Calculated properties

A15 Nb₃Pt, at a pressure of 4 GPa
functional: PET-OMat-S (machine-learned potential)
remark: without LO-TO splitting
highest zone-center phonon frequency: 302 cm⁻¹